DFT results

ScVAu4 (P4/mmm), neutral vanadium vacancy, supercell size: 24 atoms, reference: pure elements by DFT-HSE06 (remark: doubtful: it includes the strain energy of another functional's geometry) => formation energy 2.0 eV
In6P3As2Sb (P1), neutral In vacancy (site 6 of 6), supercell size: 36 atoms, reference: pure elements by DFT-r2SCAN => formation energy 3.0 eV
Au15AgIn4 (P4/mmm), neutral In vacancy (site 2 of 2), 40-atom cell, from the pure elements by r²SCAN+SOC (remark: doubtful: it includes the strain energy of another functional's geometry) => formation energy 0.8 eV
Co3Sn4 (R-3m), neutral Sn vacancy (6-fold site), supercell size: 28 atoms, chemical potential limit: Sn-rich by vdW-DF-cx (remark: doubtful: it includes the strain energy of another functional's geometry) => formation energy 3.9 eV
CaYRhPd (F-43m), neutral Pd vacancy, 32-atom cell, from the pure elements by DFT-PBEsol => formation energy 1.3 eV
LiCd2AlSe4 (I-4), neutral Al vacancy, supercell size: 40 atoms, reference: pure elements by DFT-PBEsol => formation energy 5.3 eV
Ba2Au3 (R-3m), neutral interstitial O, supercell size: 35 atoms, chemical potential limit: Au-rich by DFT-HSE06 (remark: doubtful: it includes the strain energy of another functional's geometry) => formation energy -3.1 eV
Ga3AsSb2 (Pmm2), neutral As vacancy, supercell size: 24 atoms, reference: pure elements by DFT-PBEsol (remark: doubtful: a label or description may not fit the structure that was computed) => formation energy 2.6 eV
VMo2NbSe8 (P-6m2), neutral Se vacancy (site 1 of 4), supercell size: 36 atoms, reference: pure elements by r²SCAN+rVV10 => formation energy 3.3 eV
Ga8P3As3Sb2 (Amm2), neutral Ga vacancy (next to 4 As), 32-atom cell, from the pure elements by DFT-r2SCAN (remark: doubtful) => formation energy 3.4 eV
Ag4Al3 (R3m), neutral Ag on the Al site (site 2 of 3), supercell size: 28 atoms, chemical potential limit: Al-rich by DFT-PBEsol => formation energy 0.3 eV
Ta3W2N5 (P-6m2), neutral N vacancy (site 1 of 3), supercell size: 40 atoms, reference: pure elements by r²SCAN+SOC (remark: doubtful) => formation energy 1.6 eV
Zr2Nb2CN (P4mm), neutral C on the N site, supercell size: 24 atoms, reference: pure elements by BEEF-vdW (remark: doubtful: it includes the strain energy of another functional's geometry) => formation energy 0.7 eV
Y2ZrO5 (C2/c), neutral Zr vacancy, supercell size: 32 atoms, reference: pure elements by DFT-PBEsol (remark: doubtful: the cell, or its vacuum, may be too small for this result) => formation energy 15.3 eV
K2NiPbN6O12 (Fm-3), neutral N vacancy, supercell size: 44 atoms, reference: pure elements by DFT-r2SCAN => formation energy 1.3 eV
V4Mo3Fe (P4/mmm), neutral V vacancy (8-fold site), 32-atom cell, from the pure elements by DFT-r2SCAN (remark: doubtful) => formation energy 3.9 eV